Computed values

r²SCAN predicts that MgHf [P4/nmm, #129] (spin polarization neglected) has a formation energy per atom of -0.01 eV per atom.
r²SCAN+rVV10 gives PdScTe3 [Cm, #8] a crystal density of 6.68 g/cm³, an energy relative to the most stable decomposition products of 22 meV/atom, a cohesive energy (E_coh) of 4.11 eV per atom and a D(E_F) of 0.26 per eV per atom.